DFT results

We ran r2SCAN-L on a sheet of BiSeBr (space group P63mc) (4 layers) and found that its calculated electronic band gap is 0.83 eV. Experiment gives bulk BiSeBr (Pnma) an optical gap of 1.54 eV (light polarised E perpendicular to c).